Calculated properties

BaHBrCl (Pm, monoclinic); PET-OMat-S (machine-learned potential); E_form: -1.91 eV/atom
Zr₃TiN (Pm3̄m, cubic); WC; E_form: -0.86 eV/atom